crystal, symmetry, system, theory, remark, result
Y2CoFeCSi2, Cm, -, DFT (PBEsol), -, density of states within about 0.2 eV of the Fermi level 0.502 states/eV per atom
Sr2Au6Pb, Fm-3m, -, TPSS, doubtful: it includes the strain energy of another functional's geometry, formation energy -0.36 eV per atom
BaRhIrSn2, P4/nmm, -, SevenNet-l3i5 (machine-learned potential), without LO-TO splitting, highest zone-center phonon 156 cm⁻¹
C12H12S4, P21/c, at 4 GPa, optB88-vdW, -, electron effective mass 5.96 electron masses